DFT results

rhombohedral YIrF6 (space group R-3); r2SCAN; hole mass (in the ab plane): 21 m_e; hole mass (along c): 8.4 m_e
cubic CaLa7 (space group Fm-3m); r2SCAN; reflectance (450 nm): 70 %; reflectance (550 nm): 71 %; reflectance (633 nm): 70 %; reflectance (650 nm): 71 %
hexagonal ScZnGa (space group P63/mmc); r2SCAN; states at the Fermi level: 0.61 per eV per atom
orthorhombic Sc5Sb (space group Cmmm); r2SCAN; states at Fermi level with spin-orbit coupling: 0.94 per eV per atom
MgV2O2(BO3) (space group Pbam); r²SCAN+U; quadrupole coupling size (B): 2.67 MHz; highest NQR line (B): 1.34 MHz
orthorhombic Sc7SnS5 (space group Cmcm); HSE06; computed band gap: 0.00 eV
hexagonal Rb3Nb2Br9 (space group P63/mmc); r²SCAN+rVV10; gap slope with pressure: -26.0 meV/GPa; computed gap slope with log volume: 0.47 eV; computed least direct gap slope with log volume: 0.35 eV; log moment slope with log volume: 0.17; hydrostatic bulk modulus: 17.9 GPa
Sr2CeO4 (space group Pbam); r²SCAN shifted to the HSE06 gap; refractive index at long wavelengths: 1.93; electronic permittivity: 3.73; refractive index at 589 nm: 1.98; birefringence at long wavelengths: 0.045; birefringence at 589 nm: 0.053; Abbe number: 29
tetragonal RbKCdCl4 (space group I4mm); r²SCAN+rVV10; energy of formation: -1.93 eV/atom
triclinic Tl3SbS4 (space group P-1); r²SCAN+rVV10; bulk modulus: 23 GPa
orthorhombic Ca4N2S (space group Cmcm); GW (G0W0@r²SCAN); computed band gap: 2.10 eV
monoclinic Ca3Pd2Ag4 (space group C2/m); r2SCAN; volume: 22.1 Å³/atom
monoclinic Rb3LiU2Te6 (space group C2/m); r²SCAN+rVV10; volume: 37.1 Å³/atom
ScMn2SiC (space group Cmcm); r2SCAN; mean Bader charge (Sc): 1.72 e; mean Bader charge (Mn): 0.26 e; mean Bader charge (Si): -0.71 e; mean Bader charge (C): -1.54 e
cubic Ra2MnUO6 (space group Fm-3m); r²SCAN+U; sizes of spin moments (with spin-orbit coupling, Mn): 4.23 μB; sizes of spin moments (with spin-orbit coupling, U): 0.17 μB; net spin moment (with spin-orbit coupling): 4.98 μB per formula unit
tetragonal SrLa2PtO5 (space group P4/mbm); r2SCAN; electron mass (in the ab plane): 0.76 m_e; electron mass (along c): 1.4 m_e